Relaxed structures from a DFT study of these cases:
- tricarbonyl(1,3-cyclohexadiene)ruthenium adsorbed on amorphous WO3 with 4.1 OH per nm² (a model of tungsten's native oxide)
- the reaction O-H* + Ru(chd)(CO)3 → O-Ru(CO)3(chd·H)* (Ru(chd)(CO)3 = tricarbonyl(1,3-cyclohexadiene)ruthenium) on amorphous WO3 with 4.1 OH per nm² (a model of tungsten's native oxide)
- the reaction Ru(chd)(CO)3 → Ru(chd)(CO)2* + CO (Ru(chd)(CO)3 = tricarbonyl(1,3-cyclohexadiene)ruthenium) on amorphous WO3 with 4.1 OH per nm² (a model of tungsten's native oxide)
- the reaction Ru(chd)(CO)3 → C9H7O3Ru* + H* (by C-H scission; Ru(chd)(CO)3 = tricarbonyl(1,3-cyclohexadiene)ruthenium) on amorphous WO3 with 4.1 OH per nm² (a model of tungsten's native oxide)

They can include metastable forms and reference structures, such as a clean host or a free molecule. Learned potentials proposed many of the starting structures, and made any amorphous part.

A slab (C9H14O78RuW24), relaxed in r2SCAN+rVV10 with the first 41 atoms held:
126
Lattice="13 0 0 -6.5 11.2583 0 0 0 32.5" pbc="T T F"
O 9.265 6.312 6
O 4.03 7.802 6.834
O 5.083 1.396 6.901
O 6.802 7.093 6.996
W 8.525 6.497 7.505
O 9.619 2.319 7.848
W 5.19 7.299 7.954
O -4.59 11.031 8.09
O 8.461 4.839 8.161
O -3.351 7.589 8.39
W 5.209 1.922 8.495
O -0.436 8.037 8.541
O 4.078 3.421 8.591
O 6.772 2.964 8.651
O 0 2.267 8.779
O 4.562 5.848 8.786
O 1.914 5.646 9.039
W 8.707 3.062 9.056
O 5.324 8.605 9.173
O 6.236 0.538 9.312
O -2.498 9.727 9.434
O 3.776 1.086 9.534
O 7.17 6.813 9.628
W -1.751 8.041 9.59
W 3.143 4.679 9.686
W -3.952 10.958 9.659
O -5.116 9.355 10.006
O -2.032 6.262 10.066
O 8.383 1.628 10.191
O 9.856 3.882 10.182
O 2.038 3.284 10.321
W 0.402 2.379 10.408
O 1.269 0.734 10.642
W 6.707 8.163 10.662
O -0.513 4.042 10.75
W 7.045 0.512 11.014
O 11.819 1.503 11.228
O 2.555 7.682 11.188
O 1.342 10.29 11.179
O 3.686 5.254 11.291
O -0.996 8.367 11.286
W -1.942 4.971 11.412
O 5.752 9.834 11.427
O 5.271 7.309 11.629
O 5.365 0.231 11.735
O -3.487 10.441 11.786
O 9.27 5.658 12.05
O 7.768 7.803 12.173
W 11.613 0 12.251
W 3.584 6.99 12.334
O 7.297 1.622 12.536
O -1.02 6.082 12.45
O 3.203 1.735 12.664
O 3.459 10.954 12.735
O 10.667 3.644 12.803
W 3.889 0.204 12.956
O 0.485 2.97 13.073
W -0.728 8.188 13.189
W 8.749 6.756 13.398
O -2.728 7.677 13.379
O 0.985 8.679 13.391
O 2.318 5.992 13.486
O 3.579 8.362 13.621
O 12.534 0.166 13.736
O -1.393 9.722 13.667
O 4.605 5.765 14.048
O 7.15 5.939 14.068
O 5.317 0.939 14.226
W 6.987 1.595 14.412
O 8.566 2.82 14.365
O 1.422 11.239 14.447
O 6.135 3.397 14.487
W 2.493 9.683 14.467
O -3.68 10.919 14.532
W 10.171 3.614 14.555
O 9.619 5.392 14.605
W 0.615 3.348 14.746
O -0.621 7.173 14.839
O 2.519 3.498 14.875
O 8.254 8.151 14.884
O 10.81 1.878 15.041
H -1.415 6.642 15.01
O -1.016 4.174 15.073
W 3.072 5.295 15.062
W 6.135 4.991 15.307
O 3.974 10.524 15.339
H 0.473 5.943 15.41
O 1.089 5.187 15.592
W -4.572 9.774 15.62
O 0.338 1.852 15.687
W 11.807 0.48 15.823
O 1.896 8.974 15.914
O 6.791 10.434 16.043
O 4.45 4.621 16.177
O 3.044 6.76 16.22
H 2.429 7.548 16.213
O 7.12 1.59 16.311
O 5.701 6.914 16.376
H 4.723 7.052 16.395
O 7.313 4.755 16.555
O 9.711 3.75 16.705
H 7.387 0.837 16.849
H 8.791 4.137 16.794
H 9.71 2.891 17.147
O -3.71 9.586 17.078
H 5.146 9.241 17.2
H 7.254 7.655 17.434
O 11.456 0.715 17.474
C 6.214 7.392 17.657
C 5.42 8.616 18.037
H 5.463 5.57 18.515
O 2.196 10.567 18.524
C 6.159 6.366 18.787
O 2.277 5.833 18.921
H 7.136 5.894 18.929
C 2.821 9.713 18.963
C 2.872 6.787 19.133
C 5.834 9.286 19.244
H 5.942 10.36 19.326
Ru 3.93 8.303 19.637
C 5.707 7.033 20.075
C 6.015 8.406 20.335
H 5.668 6.375 20.937
H 6.228 8.778 21.33
C 3.185 8.408 21.397
O 2.773 8.47 22.463

A slab (C9H14O78RuW24), relaxed in r2SCAN+rVV10 with the first 41 atoms held:
126
Lattice="13 0 0 -6.5 11.2583 0 0 0 32.5" pbc="T T F"
O 9.265 6.312 6
O 4.03 7.802 6.834
O 5.083 1.396 6.901
O 6.802 7.093 6.996
W 8.525 6.497 7.505
O 9.619 2.319 7.848
W 5.19 7.299 7.954
O -4.59 11.031 8.09
O 8.461 4.839 8.161
O -3.351 7.589 8.39
W 5.209 1.922 8.495
O -0.436 8.037 8.541
O 4.078 3.421 8.591
O 6.772 2.964 8.651
O 0 2.267 8.779
O 4.562 5.848 8.786
O 1.914 5.646 9.039
W 8.707 3.062 9.056
O 5.324 8.605 9.173
O 6.236 0.538 9.312
O -2.498 9.727 9.434
O 3.776 1.086 9.534
O 7.17 6.813 9.628
W -1.751 8.041 9.59
W 3.143 4.679 9.686
W -3.952 10.958 9.659
O -5.116 9.355 10.006
O -2.032 6.262 10.066
O 8.383 1.628 10.191
O 9.856 3.882 10.182
O 2.038 3.284 10.321
W 0.402 2.379 10.408
O 1.269 0.734 10.642
W 6.707 8.163 10.662
O -0.513 4.042 10.75
W 7.045 0.512 11.014
O 11.819 1.503 11.228
O 2.555 7.682 11.188
O 1.342 10.29 11.179
O 3.686 5.254 11.291
O -0.996 8.367 11.286
W -1.937 4.969 11.415
O 5.742 9.828 11.432
O 5.269 7.291 11.627
O 5.364 0.239 11.741
O -3.491 10.423 11.793
O 9.261 5.669 12.063
W 11.606 0.002 12.248
O 7.754 7.829 12.191
W 3.587 6.983 12.327
O -1.018 6.089 12.461
O 7.312 1.599 12.557
O 3.205 1.719 12.673
O 3.452 10.948 12.748
O 10.642 3.648 12.822
W 3.887 0.185 12.953
O 0.5 2.936 13.061
W -0.724 8.167 13.181
W 8.74 6.769 13.387
O -2.73 7.676 13.412
O 0.994 8.66 13.379
O 2.336 5.977 13.478
O 3.604 8.352 13.616
O 12.524 0.168 13.735
O -1.383 9.708 13.652
O 4.622 5.747 14.05
O 7.17 5.915 14.08
O 5.324 0.928 14.246
W 6.983 1.577 14.424
O 8.584 2.823 14.399
W 2.485 9.661 14.449
O 6.153 3.378 14.498
O -3.667 10.912 14.541
O 1.418 11.222 14.469
W 10.162 3.656 14.566
W 0.634 3.318 14.733
O 9.643 5.415 14.669
O -0.605 7.168 14.843
O 2.539 3.478 14.853
O 8.225 8.166 14.895
H -1.411 6.663 15.036
O 10.818 1.876 15.089
O -1.002 4.126 15.059
W 3.089 5.272 15.056
W 6.151 4.976 15.32
H 0.484 5.92 15.386
O 3.987 10.494 15.353
O 1.1 5.164 15.569
W -4.585 9.783 15.624
O 0.358 1.828 15.681
W 11.778 0.478 15.821
O 1.905 8.939 15.895
O 6.782 10.454 16.052
O 4.46 4.596 16.176
O 3.055 6.733 16.219
H 2.437 7.518 16.21
O 7.117 1.581 16.323
O 5.707 6.889 16.385
H 4.728 7.028 16.402
O 7.317 4.737 16.574
O 9.744 3.76 16.743
H 8.822 4.125 16.847
H 7.447 0.853 16.861
O -3.721 9.583 17.079
H 9.771 2.897 17.176
H 5.162 9.221 17.191
H 7.263 7.631 17.436
O 11.448 0.701 17.481
C 6.224 7.373 17.662
C 5.431 8.601 18.033
H 5.471 5.556 18.531
O 2.207 10.557 18.49
C 6.165 6.355 18.799
O 2.284 5.824 18.925
H 7.142 5.885 18.948
C 2.831 9.707 18.94
C 2.877 6.78 19.132
C 5.842 9.278 19.237
H 5.951 10.352 19.312
Ru 3.934 8.299 19.628
C 5.708 7.03 20.081
C 6.016 8.404 20.334
H 5.664 6.377 20.947
H 6.225 8.782 21.328
C 3.184 8.421 21.385
O 2.768 8.491 22.449

A slab (C9H14O78RuW24), relaxed in r2SCAN+rVV10 with the first 41 atoms held:
126
Lattice="13 0 0 -6.5 11.2583 0 0 0 32.5" pbc="T T F"
O 9.265 6.312 6
O 4.03 7.802 6.834
O 5.083 1.396 6.901
O 6.802 7.093 6.996
W 8.525 6.497 7.505
O 9.619 2.319 7.848
W 5.19 7.299 7.954
O -4.59 11.031 8.09
O 8.461 4.839 8.161
O -3.351 7.589 8.39
W 5.209 1.922 8.495
O -0.436 8.037 8.541
O 4.078 3.421 8.591
O 6.772 2.964 8.651
O 0 2.267 8.779
O 4.562 5.848 8.786
O 1.914 5.646 9.039
W 8.707 3.062 9.056
O 5.324 8.605 9.173
O 6.236 0.538 9.312
O -2.498 9.727 9.434
O 3.776 1.086 9.534
O 7.17 6.813 9.628
W -1.751 8.041 9.59
W 3.143 4.679 9.686
W -3.952 10.958 9.659
O -5.116 9.355 10.006
O -2.032 6.262 10.066
O 8.383 1.628 10.191
O 9.856 3.882 10.182
O 2.038 3.284 10.321
W 0.402 2.379 10.408
O 1.269 0.734 10.642
W 6.707 8.163 10.662
O -0.513 4.042 10.75
W 7.045 0.512 11.014
O 11.819 1.503 11.228
O 2.555 7.682 11.188
O 1.342 10.29 11.179
O 3.686 5.254 11.291
O -0.996 8.367 11.286
O 5.69 9.858 11.327
W -1.93 4.941 11.442
O 5.287 7.322 11.628
O 5.388 0.206 11.756
O -3.481 10.413 11.787
O 9.243 5.733 12.03
O 7.75 7.868 12.21
W 5.112 11.243 12.237
W 3.584 6.989 12.325
O -1.01 6.103 12.441
O 7.291 1.668 12.532
O 3.26 1.704 12.63
O 0.622 2.807 12.845
O 10.617 3.727 12.772
O 3.461 10.92 12.769
W 3.895 0.161 12.959
W -0.7 8.184 13.179
W 8.764 6.805 13.372
O -2.716 7.706 13.395
O 1.004 8.728 13.371
O 2.322 6.068 13.557
O 3.577 8.355 13.633
O -1.383 9.715 13.675
O 6.129 11.235 13.671
O 4.636 5.703 14.029
O 7.227 5.835 14.039
O 5.32 0.935 14.262
W 6.97 1.617 14.379
O 8.607 2.86 14.389
W 2.497 9.694 14.418
O 7.907 0.02 14.489
W 0.7 3.264 14.516
O 6.122 3.41 14.534
O -3.713 10.926 14.521
O 2.642 3.474 14.596
O 9.674 5.442 14.616
O 10.969 1.823 14.662
W 10.163 3.673 14.674
O -0.86 4.152 14.737
O -0.571 7.174 14.814
O 8.192 8.18 14.872
W 3.093 5.203 15.023
H -1.334 6.591 14.956
W 6.138 5.065 15.297
O 3.993 10.538 15.345
O 0.47 1.802 15.486
W -4.63 9.802 15.611
W 11.795 0.525 15.672
O 1.189 4.943 15.709
H 0.558 5.687 15.662
O 1.976 8.968 15.903
O 6.756 10.488 16.112
O 4.418 4.697 16.222
H 2.436 7.674 16.2
O 7.146 1.769 16.326
O 6.116 6.696 16.316
O 2.922 6.759 16.325
O 10.231 3.55 16.539
O 7.22 4.38 16.642
H 7.339 3.39 16.681
H 7.689 1.142 16.814
H 4.647 8.826 16.942
O -3.726 9.599 17.037
H 10.64 2.832 17.055
H 3.445 6.741 17.171
O 11.4 1.058 17.255
C 6.142 7.327 17.489
C 5.326 8.474 17.709
H 7.372 5.919 18.52
C 6.91 6.895 18.621
H -4.362 8.126 18.907
C 5.485 9.081 18.994
H -5.618 10.05 19.031
O 4.264 3.974 19.103
C 4.428 5.105 19.089
Ru 4.758 6.999 19.242
H 4.792 9.883 19.227
C 2.917 7.475 19.427
C 7.686 7.931 19.41
O 1.824 7.8 19.54
C 6.882 9.231 19.56
H 7.93 7.511 20.388
H 6.82 9.53 20.607
C 5.18 6.97 21.11
O 5.47 7 22.215

A slab (C9H14O78RuW24), relaxed in r2SCAN+rVV10 with the first 41 atoms held:
126
Lattice="13 0 0 -6.5 11.2583 0 0 0 32.5" pbc="T T F"
O 9.265 6.312 6
O 4.03 7.802 6.834
O 5.083 1.396 6.901
O 6.802 7.093 6.996
W 8.525 6.497 7.505
O 9.619 2.319 7.848
W 5.19 7.299 7.954
O -4.59 11.031 8.09
O 8.461 4.839 8.161
O -3.351 7.589 8.39
W 5.209 1.922 8.495
O -0.436 8.037 8.541
O 4.078 3.421 8.591
O 6.772 2.964 8.651
O 0 2.267 8.779
O 4.562 5.848 8.786
O 1.914 5.646 9.039
W 8.707 3.062 9.056
O 5.324 8.605 9.173
O 6.236 0.538 9.312
O -2.498 9.727 9.434
O 3.776 1.086 9.534
O 7.17 6.813 9.628
W -1.751 8.041 9.59
W 3.143 4.679 9.686
W -3.952 10.958 9.659
O -5.116 9.355 10.006
O -2.032 6.262 10.066
O 8.383 1.628 10.191
O 9.856 3.882 10.182
O 2.038 3.284 10.321
W 0.402 2.379 10.408
O 1.269 0.734 10.642
W 6.707 8.163 10.662
O -0.513 4.042 10.75
W 7.045 0.512 11.014
O 11.819 1.503 11.228
O 2.555 7.682 11.188
O 1.342 10.29 11.179
O 3.686 5.254 11.291
O -0.996 8.367 11.286
O 5.686 9.861 11.32
W -1.93 4.94 11.444
O 5.301 7.318 11.632
O 5.386 0.208 11.757
O -3.485 10.414 11.791
O 9.241 5.734 12.04
O 7.761 7.886 12.212
W 5.117 11.243 12.24
W 3.581 6.984 12.324
O -1.007 6.109 12.44
O 7.298 1.653 12.537
O 3.266 1.704 12.639
O 0.631 2.809 12.848
O 10.624 3.734 12.775
O 3.465 10.936 12.771
W 3.897 0.158 12.959
W -0.7 8.171 13.179
W 8.747 6.81 13.373
O -2.715 7.69 13.431
O 1.007 8.708 13.367
O 2.351 6.091 13.541
O 3.622 8.387 13.621
O -1.38 9.705 13.665
O 6.139 11.221 13.673
O 4.663 5.692 14.035
O 7.241 5.839 14.057
O 5.334 0.929 14.273
W 6.977 1.616 14.385
O 8.634 2.858 14.381
W 2.504 9.682 14.416
O 7.92 0.013 14.498
W 0.716 3.261 14.52
O 6.16 3.4 14.544
O -3.7 10.929 14.529
O 2.645 3.474 14.616
O 9.684 5.44 14.642
O 10.986 1.803 14.655
W 10.172 3.691 14.686
O -0.863 4.133 14.747
O -0.556 7.166 14.821
O 8.181 8.196 14.874
W 3.119 5.212 15.025
H -1.34 6.621 14.99
W 6.149 5.056 15.339
O 4.006 10.514 15.361
O 0.475 1.799 15.491
O 1.186 4.985 15.646
H 0.56 5.734 15.55
W -4.628 9.811 15.616
W 11.794 0.521 15.669
O 1.973 8.933 15.883
O 6.761 10.5 16.127
O 4.467 4.679 16.236
H 2.475 7.641 16.237
O 7.179 1.765 16.331
O 6.162 6.692 16.344
O 2.974 6.743 16.359
O 10.234 3.526 16.546
H 7.376 3.374 16.69
O 7.257 4.365 16.656
H 7.732 1.136 16.804
H 4.7 8.824 16.979
O -3.72 9.594 17.037
H 10.646 2.798 17.05
O 11.396 1.069 17.247
H 3.506 6.726 17.198
C 6.195 7.323 17.517
C 5.382 8.471 17.743
H 7.425 5.91 18.541
C 6.964 6.886 18.647
H -4.304 8.114 18.925
C 5.545 9.073 19.029
O 4.321 3.967 19.126
C 4.485 5.098 19.117
H -5.556 10.04 19.065
Ru 4.817 6.991 19.274
H 4.855 9.875 19.268
C 7.747 7.919 19.433
C 2.976 7.468 19.462
O 1.883 7.795 19.575
C 6.945 9.218 19.592
H 7.995 7.496 20.409
H 6.885 9.513 20.641
C 5.241 6.957 21.141
O 5.533 6.984 22.246

A slab (C8H14O77RuW24), relaxed in r2SCAN+rVV10 with the first 41 atoms held:
124
Lattice="13 0 0 -6.5 11.2583 0 0 0 32.5" pbc="T T F"
O 9.265 6.312 6
O 4.03 7.802 6.834
O 5.083 1.396 6.901
O 6.802 7.093 6.996
W 8.525 6.497 7.505
O 9.619 2.319 7.848
W 5.19 7.299 7.954
O -4.59 11.031 8.09
O 8.461 4.839 8.161
O -3.351 7.589 8.39
W 5.209 1.922 8.495
O -0.436 8.037 8.541
O 4.078 3.421 8.591
O 6.772 2.964 8.651
O 0 2.267 8.779
O 4.562 5.848 8.786
O 1.914 5.646 9.039
W 8.707 3.062 9.056
O 5.324 8.605 9.173
O 6.236 0.538 9.312
O -2.498 9.727 9.434
O 3.776 1.086 9.534
O 7.17 6.813 9.628
W -1.751 8.041 9.59
W 3.143 4.679 9.686
W -3.952 10.958 9.659
O -5.116 9.355 10.006
O -2.032 6.262 10.066
O 8.383 1.628 10.191
O 9.856 3.882 10.182
O 2.038 3.284 10.321
W 0.402 2.379 10.408
O 1.269 0.734 10.642
W 6.707 8.163 10.662
O -0.513 4.042 10.75
W 7.045 0.512 11.014
O 11.819 1.503 11.228
O 2.555 7.682 11.188
O 1.342 10.29 11.179
O 3.686 5.254 11.291
O -0.996 8.367 11.286
O 5.69 9.834 11.322
W -1.934 4.933 11.451
O 5.276 7.295 11.642
O 5.373 0.177 11.738
O -3.506 10.407 11.777
O 9.237 5.731 12.027
O 7.751 7.881 12.193
W 5.132 11.237 12.233
O -1.012 6.109 12.44
W 3.579 7.04 12.367
O 7.248 1.648 12.517
O 3.265 1.711 12.603
O 3.481 10.964 12.728
O 10.62 3.734 12.772
W 3.885 0.164 12.934
O 0.651 2.821 12.853
W -0.721 8.167 13.177
W 8.739 6.801 13.361
O -2.718 7.683 13.439
O 0.993 8.676 13.364
O 2.385 5.996 13.471
O 3.577 8.445 13.577
O -1.393 9.698 13.661
O 6.133 11.204 13.682
O 4.667 5.848 14.116
O 7.26 5.868 14.059
O 5.303 0.928 14.238
W 6.796 1.903 14.339
O 6.083 3.492 14.344
O 8.622 2.887 14.353
O 1.427 11.243 14.439
W 0.727 3.253 14.533
W 2.406 9.772 14.462
O -3.75 10.952 14.495
O 9.694 5.452 14.647
O 10.951 1.768 14.662
O 2.609 3.498 14.723
W 10.159 3.701 14.701
O -0.897 4.077 14.764
O -0.576 7.151 14.82
O 8.167 8.232 14.815
H -1.38 6.637 14.995
W 3.104 5.304 15.11
H 0.496 5.8 15.382
O 3.97 10.464 15.352
O 0.434 1.783 15.495
O 1.117 5.049 15.532
W 6.106 5.46 15.485
W -4.675 9.831 15.577
W 11.762 0.506 15.671
O 1.815 8.975 15.865
O 6.714 10.493 16.143
O 7.087 1.81 16.216
O 4.458 4.662 16.196
O 2.894 6.737 16.218
H 2.318 7.553 16.212
O 6.122 6.942 16.308
O 10.177 3.513 16.548
O 7.192 4.49 16.625
H 7.063 0.987 16.735
H 7.272 3.509 16.666
H -2.983 6.579 16.877
O -3.695 9.593 16.967
H 10.538 2.778 17.08
O 11.341 1.075 17.229
H -0.482 6.915 17.294
O 0.047 10.758 17.66
C -2.595 6.812 17.866
C -0.858 10.074 17.906
C -1.218 7.033 18.079
Ru -2.235 8.923 18.422
H 8.476 7.12 18.744
C -3.459 7.116 18.958
C -0.914 7.568 19.392
H 0.11 7.895 19.545
C -2.795 9.913 19.933
C -3.062 6.688 20.357
H 9.694 5.627 20.489
C -1.564 6.93 20.603
H -1.048 5.991 20.835
O -3.029 10.393 20.952
H -3.665 7.234 21.084
H -1.418 7.582 21.467

A slab (C8H14O77RuW24), relaxed in r2SCAN+rVV10 with the first 41 atoms held:
124
Lattice="13 0 0 -6.5 11.2583 0 0 0 32.5" pbc="T T F"
O 9.265 6.312 6
O 4.03 7.802 6.834
O 5.082 1.396 6.901
O 6.802 7.093 6.996
W 8.525 6.497 7.505
O 9.619 2.319 7.848
W 5.19 7.299 7.954
O -4.59 11.031 8.09
O 8.461 4.839 8.161
O -3.351 7.589 8.39
W 5.209 1.922 8.495
O -0.436 8.037 8.541
O 4.078 3.421 8.591
O 6.772 2.964 8.651
O 0 2.267 8.779
O 4.562 5.848 8.786
O 1.914 5.646 9.039
W 8.707 3.062 9.056
O 5.324 8.605 9.173
O 6.236 0.538 9.312
O -2.498 9.728 9.434
O 3.776 1.086 9.534
O 7.17 6.813 9.628
W -1.751 8.041 9.59
W 3.144 4.679 9.686
W -3.952 10.958 9.659
O -5.116 9.355 10.006
O -2.032 6.262 10.066
O 8.383 1.628 10.191
O 9.856 3.882 10.182
O 2.038 3.284 10.321
W 0.402 2.379 10.408
O 1.269 0.734 10.642
W 6.707 8.163 10.662
O -0.513 4.042 10.75
W 7.045 0.512 11.014
O 11.819 1.503 11.228
O 2.555 7.682 11.188
O 1.342 10.29 11.179
O 3.686 5.254 11.291
O -0.996 8.367 11.286
O 5.68 9.839 11.304
W -1.93 4.936 11.441
O 5.266 7.309 11.644
O 5.388 0.148 11.756
O -3.495 10.382 11.781
O 9.231 5.713 12.014
O 7.748 7.878 12.193
W 5.132 11.237 12.224
O -1.003 6.107 12.423
W 3.572 7.05 12.383
O 7.252 1.662 12.512
O 3.263 1.681 12.575
O 3.473 10.987 12.719
O 0.581 2.701 12.81
O 10.64 3.726 12.769
W 3.888 0.146 12.938
W -0.7 8.188 13.172
W 8.763 6.8 13.346
O 1.014 8.801 13.301
O -2.709 7.691 13.362
O 2.312 6.076 13.518
O 3.585 8.475 13.564
O -1.39 9.685 13.739
O 6.139 11.174 13.668
O 4.616 5.868 14.093
O 7.255 5.899 14.056
O 5.301 0.955 14.231
W 6.793 1.926 14.332
O 6.105 3.526 14.304
O 7.934 0.049 14.45
O 8.665 2.882 14.4
O 2.569 3.578 14.39
W 2.377 9.811 14.409
W 0.728 3.191 14.478
O -3.743 10.952 14.503
O 11.06 1.822 14.636
O 9.702 5.441 14.607
W 10.201 3.704 14.68
O -0.774 4.218 14.695
H -0.709 6.185 14.668
O -0.486 7.134 14.714
O 8.228 8.223 14.831
W 3.03 5.299 15.102
O 3.969 10.513 15.324
W 6.061 5.507 15.435
O 0.516 1.73 15.465
W 11.792 0.491 15.65
W -4.646 9.822 15.594
O 1.81 9.024 15.831
O 1.312 4.622 15.996
O 4.401 4.658 16.137
H 2.237 7.606 16.132
O 6.724 10.47 16.136
O 7.038 1.866 16.217
O 2.738 6.738 16.18
O 6.046 6.989 16.26
H -2.502 6.776 16.447
O 10.326 3.562 16.527
H 0.704 5.22 16.451
O 7.101 4.535 16.618
H 7.161 3.552 16.665
H 7.017 1.068 16.774
H 10.659 2.806 17.049
H -0.106 7.369 17.025
O -3.659 9.606 16.985
O 11.389 1.086 17.203
C -2.186 6.873 17.48
C -0.855 7.229 17.795
O 0.011 10.976 17.881
C -0.86 10.223 18.038
H 8.838 6.779 18.302
Ru -2.125 8.892 18.364
C -3.112 6.881 18.563
C -0.664 7.581 19.188
H 0.301 8.013 19.441
H -2.79 5.193 19.839
C -2.699 6.285 19.894
C -2.83 9.592 19.978
C -1.259 6.688 20.255
H -0.624 5.803 20.38
H -3.395 6.612 20.667
O -3.132 9.897 21.044
H -1.238 7.216 21.211

A slab (C9H14O78RuW24), relaxed in r2SCAN+rVV10 with the first 41 atoms held:
126
Lattice="13 0 0 -6.5 11.2583 0 0 0 32.5" pbc="T T F"
O 9.265 6.312 6
O 4.03 7.802 6.834
O 5.083 1.396 6.901
O 6.802 7.093 6.996
W 8.525 6.497 7.505
O 9.619 2.319 7.848
W 5.19 7.299 7.954
O -4.59 11.031 8.09
O 8.461 4.839 8.161
O -3.351 7.589 8.39
W 5.209 1.922 8.495
O -0.436 8.037 8.541
O 4.078 3.421 8.591
O 6.772 2.964 8.651
O 0 2.267 8.779
O 4.562 5.848 8.786
O 1.914 5.646 9.039
W 8.707 3.062 9.056
O 5.324 8.605 9.173
O 6.236 0.538 9.312
O -2.498 9.727 9.434
O 3.776 1.086 9.534
O 7.17 6.813 9.628
W -1.751 8.041 9.59
W 3.143 4.679 9.686
W -3.952 10.958 9.659
O -5.116 9.355 10.006
O -2.032 6.262 10.066
O 8.383 1.628 10.191
O 9.856 3.882 10.182
O 2.038 3.284 10.321
W 0.402 2.379 10.408
O 1.269 0.734 10.642
W 6.707 8.163 10.662
O -0.513 4.042 10.75
W 7.045 0.512 11.014
O 11.819 1.503 11.228
O 2.555 7.682 11.188
O 1.342 10.29 11.179
O 3.686 5.254 11.291
O -0.996 8.367 11.286
W -1.923 4.96 11.429
O 5.694 9.826 11.363
O 5.263 7.29 11.658
O 5.372 0.185 11.753
O -3.509 10.373 11.776
O 9.271 5.701 12.047
O 7.729 7.837 12.219
W 5.112 11.246 12.231
W 3.583 7.009 12.34
O 7.225 1.673 12.534
O -0.991 6.107 12.45
O 3.227 1.672 12.656
O 3.457 10.961 12.738
O 10.62 3.737 12.815
W 3.867 0.122 12.938
O 0.608 2.89 12.974
W -0.733 8.15 13.169
W 8.753 6.765 13.378
O -2.709 7.668 13.421
O 0.993 8.674 13.358
O 2.422 5.968 13.525
O 3.563 8.415 13.589
O 12.59 0.024 13.695
O -1.393 9.688 13.664
O 7.24 5.788 14.041
O 4.69 5.865 14.188
O 5.284 0.896 14.255
W 6.805 1.803 14.348
O 8.6 2.824 14.379
W 2.401 9.737 14.421
O 1.413 11.237 14.439
O 6.101 3.413 14.536
O -3.748 10.887 14.506
W 10.141 3.67 14.605
W 0.691 3.265 14.655
O 10.897 1.772 14.79
O 9.663 5.457 14.757
O -0.558 7.145 14.825
O 2.585 3.498 14.87
O 8.216 8.155 14.9
O -0.943 4.048 14.955
H -1.369 6.651 15.022
W 3.091 5.307 15.165
O 3.954 10.451 15.343
W 6.112 5.368 15.444
H 0.487 5.867 15.375
O 0.405 1.757 15.578
O 1.095 5.106 15.564
W -4.679 9.788 15.612
W 11.746 0.475 15.709
O 1.84 8.972 15.858
O 6.672 10.417 16.097
O 4.472 4.656 16.246
H 2.336 7.544 16.243
O 7.106 1.664 16.271
O 2.91 6.728 16.304
O 6.315 6.736 16.435
H 7.345 3.366 16.524
H 7.535 0.86 16.582
O 7.333 4.345 16.646
O 10.009 3.548 16.652
O -2.666 7.191 16.95
H 10.54 2.838 17.047
C -3.287 6.247 17.098
O -3.798 9.67 17.061
O 11.341 0.975 17.306
H 8.976 1.789 18.064
Ru 8.862 4.761 18.06
H 6.902 2.985 18.591
C 8.84 2.236 19.04
C 7.784 5.889 19.095
C 7.732 3.032 19.29
C -2.734 4.946 19.26
O 7.172 6.601 19.742
H 10.587 1.232 19.832
O -1.839 5.074 19.959
C 9.776 1.907 20.077
C 7.37 3.282 20.732
H 6.694 4.13 20.844
H 6.802 2.396 21.052
C 9.665 2.449 21.308
H 9.007 4.452 21.546
C 8.591 3.437 21.636
H 10.4 2.216 22.07
H 8.295 3.347 22.684
